Calculated properties

crystal & symmetry & theory & formation enthalpy [eV atom⁻¹] \\
\hline
FeS$_{5}$U$_{2}$ & C2/c & r2SCAN & -1.5 \\